{"compound": "clean α-Al2O3(0001) surface", "system": "C atom (in C2H6FSi; bonded to 3 H and Si; one of 2 alike) of reacted SiMe3F (split into C2H6FSi (on Al and O) and CH3 (on Al)), at a coverage of 0.73/nm²", "method": "r2SCAN on r2SCAN+rVV10 geometries", "remark": "other products may be lower", "ground-state Bader charge of C [e]": -0.76, "final-state Bader charge of C, including the core-hole charge [e]": -1.44, "change in adsorbate Bader electron population from the ground state to the core-hole state (overestimates electron transfer)": 0.10, "range (max − min) of C 1s shifts over like atoms in the initial-state approximation [eV]": 0.05}
{"compound": "H-covered Ru(0001) (θ = 1 ML, fcc sites)", "system": "C atom (in C9H24NO3Si, which has no bond to the surface; bonded to 2 H, O and C; 4.1 Å above the adsorbate-free surface's top heavy atom; one of 2 alike) of reacted (3-aminopropyl)triethoxysilane (turned into C9H24NO3Si (with H from the slab, with no bond to the surface)), at a coverage of 0.63/nm²", "method": "r2SCAN on r2SCAN+rVV10 geometries", "remark": "other products may be lower; the hole is probably overscreened in this small cell", "final-state Bader charge of C, including the core-hole charge [e]": -0.56, "change in adsorbate Bader electron population from the ground state to the core-hole state (overestimates electron transfer)": 0.23}
{"compound": "gaseous dicobalt hexacarbonyl tert-butylacetylene (CCTBA)", "system": "C atom (bonded to H, C and 2 Co), isolated molecule", "method": "r2SCAN on r2SCAN+rVV10 geometries", "ground-state Bader charge of C [e]": -0.36, "final-state Bader charge of C, including the core-hole charge [e]": -1.25}
{"compound": "α-cristobalite SiO2(101) with 4.9 Q³ silanols/nm²", "system": "C atom (in C9H17N2Zr; bonded to 3 H and N; one of 4 alike) of the adsorbed product of the step O-H* + ZrCp(NMe2)3 → O-Zr(C5H5)(NMe2)2* + HNMe2, at a coverage of 0.61/nm²", "method": "r2SCAN on r2SCAN+rVV10 geometries", "remark": "the product may have lower forms", "ground-state Bader charge of C [e]": 0.46, "final-state Bader charge of C, including the core-hole charge [e]": -0.72, "change in adsorbate Bader electron population from the ground state to the core-hole state (overestimates electron transfer)": 0.08, "range (max − min) of C 1s shifts over like atoms in the initial-state approximation [eV]": 0.24}
{"compound": "pristine iridium (111) substrate", "system": "C atom (bonded to 3 H and C) of intact adsorbed Pt(MeCp)Me3, at a coverage of 0.98/nm²", "method": "r2SCAN on r2SCAN+rVV10 geometries", "ground-state Bader charge of C [e]": 0.06, "final-state Bader charge of C, including the core-hole charge [e]": -1.13, "change in adsorbate Bader electron population from the ground state to the core-hole state (overestimates electron transfer)": 0.61}
{"compound": "pristine tungsten (110) substrate", "system": "C atom (bonded to H, C and S, and to W of the surface; one of 2 alike) of intact adsorbed thiophene, at a coverage of 0.88/nm²", "method": "r2SCAN on r2SCAN+rVV10 geometries", "remark": "at best metastable, as a reacted form is lower", "ground-state Bader charge of C [e]": -0.39, "final-state Bader charge of C, including the core-hole charge [e]": -1.18, "change in adsorbate Bader electron population from the ground state to the core-hole state (overestimates electron transfer)": 0.85}
{"compound": "pristine NiSi(010) in the Pnma setting with b as the smallest lattice parameter", "system": "C atom (bonded to 2 H, C and Ga, and to Ni of the surface) of intact adsorbed GaEt3, at a coverage of 0.89/nm²", "method": "r2SCAN on r2SCAN+rVV10 geometries", "remark": "the thin slab distorts; the surface is metastable, as it has a lower form; partly dissociated, with a bond stretched by over 18%; at best metastable, as a reacted form is lower", "ground-state Bader charge of C [e]": -0.31, "final-state Bader charge of C, including the core-hole charge [e]": -1.13, "change in adsorbate Bader electron population from the ground state to the core-hole state (overestimates electron transfer)": 0.61}
{"compound": "gaseous bis(acetylacetonato)tin (Sn(acac)2)", "system": "C atom (bonded to O and 2 C; one of 4 alike), isolated, in vacuum", "method": "r2SCAN on r2SCAN+rVV10 geometries", "ground-state Bader charge of C [e]": 0.80, "final-state Bader charge of C, including the core-hole charge [e]": -0.32, "range (max − min) of C 1s shifts over like atoms in the initial-state approximation [eV]": 0.11}
{"compound": "bare β-Si3N4(0001)", "system": "C atom (bonded to 3 H and C) of intact adsorbed acetic acid, coverage 0.67 per nm²", "method": "r2SCAN on r2SCAN+rVV10 geometries", "remark": "the surface is metastable, as it has a lower form; at best metastable, as a reacted form is lower", "ground-state Bader charge of C [e]": -0.01, "final-state Bader charge of C, including the core-hole charge [e]": -1.11, "change in adsorbate Bader electron population from the ground state to the core-hole state (overestimates electron transfer)": 0.22}
{"compound": "Si(100)-(2×1), with one Cl on each dimer atom", "system": "C atom (in C3H6O2; bonded to 2 O and C, and to Si of the surface) of reacted EtCOOH (inserted into a surface Si-Si bond), coverage 0.85 per nm²", "method": "r2SCAN on r2SCAN+rVV10 geometries", "remark": "other products may be lower", "ground-state Bader charge of C [e]": 0.39, "final-state Bader charge of C, including the core-hole charge [e]": -0.30, "change in adsorbate Bader electron population from the ground state to the core-hole state (overestimates electron transfer)": 0.39}
{"compound": "4H-carborundum", "system": "C_i, 4H polytype, -2 charge state, C site with 4 Si neighbors at 1.89 Å", "method": "r2SCAN meta-GGA", "C Bader charge (one atom, 3.1 Å from the defect center) [e]": -2.74, "Si Bader charge (one atom, 3.2 Å from the defect center) [e]": 2.72, "C Bader charge (one atom, 3.3 Å from the defect center) [e]": -2.74, "Si Bader charge (one atom, 3.4 Å from the defect center) [e]": 2.71, "C Bader charge (one atom, 3.6 Å from the defect center) [e]": -2.73}
{"compound": "AlN(0001) with its top Al layer fully capped by NH2 and NH3 in a 3:1 ratio", "system": "C atom (bonded to 3 H and C; one of 2 alike) of intact adsorbed AlMe2(OiPr), at a coverage of 1.00/nm²", "method": "r2SCAN on r2SCAN+rVV10 geometries", "remark": "the slab has an unscreened polarization field", "ground-state Bader charge of C [e]": 0.01, "final-state Bader charge of C, including the core-hole charge [e]": -1.09, "change in adsorbate Bader electron population from the ground state to the core-hole state (overestimates electron transfer)": 0.08}
{"compound": "clean CoSi2(111) surface with Si–Co–Si trilayer termination", "system": "C atom (bonded to 3 H and Si; one of 3 alike) of intact adsorbed SiMe3(NMe2), at a coverage of 0.91/nm²", "method": "r2SCAN on r2SCAN+rVV10 geometries", "ground-state Bader charge of C [e]": -0.75, "range (max − min) of C 1s shifts over like atoms in the initial-state approximation [eV]": 0.34}
{"compound": "gaseous benzotriazole", "system": "C atom (bonded to N and 2 C; C-N 1.38 Å, C-C 1.40 to 1.41 Å), isolated, in vacuum", "method": "r2SCAN on r2SCAN+rVV10 geometries", "ground-state Bader charge of C [e]": 0.40, "final-state Bader charge of C, including the core-hole charge [e]": -0.82}
{"compound": "pristine molybdenum (110) substrate", "system": "C atom (bonded to 2 H and 2 C; one of 2 alike) of intact adsorbed BuSH, at a coverage of 0.89/nm²", "method": "r2SCAN on r2SCAN+rVV10 geometries", "remark": "at best metastable, as a reacted form is lower", "ground-state Bader charge of C [e]": 0.07, "range (max − min) of C 1s shifts over like atoms in the initial-state approximation [eV]": 0.33}
{"compound": "bare RuAl(110)", "system": "C atom (bonded to O and S, and to 2 Ru of the surface) of intact adsorbed COS, coverage 1.00 per nm²", "method": "r2SCAN on r2SCAN+rVV10 geometries", "remark": "at best metastable, as a reacted form is lower", "ground-state Bader charge of C [e]": 0.34, "final-state Bader charge of C, including the core-hole charge [e]": -0.41, "change in adsorbate Bader electron population from the ground state to the core-hole state (overestimates electron transfer)": 1.05}